Calculated properties

formula & space group & functional & remark & result \\
\hline
VAuGa & P6̄2m, No. 189 & MACE-MPA-0 (machine-learned potential) & not the ground state; doubtful: it relaxed to a cell whose proportions differ from the given one's by over 8% & atomic volume 16 Å3/atom \\
MoN2 & P-6m2 & HSE06 & - & calculated electronic band gap 1.4 eV \\